First-principles data

* AlN doped to 10^17.9 cm⁻³ with magnesium and grown at 650 °C in 10^0 bar of hydrogen with the anion chemical potential a fraction 1 of the way from the anion-poor to the anion-rich limit: VASP (PBEsol with hybrid band edges) (remark: hydrogen from H2 or its compound with the anion, whichever gives it the lower chemical potential) EA − EV 1.22 eV